Na5Li3O4 in P-43m | AM05 (remark: doubtful: it includes the strain energy of another functional's geometry) | energy of mixing from Li2O and Na2O in the Fm-3m structure 114.0 meV/atom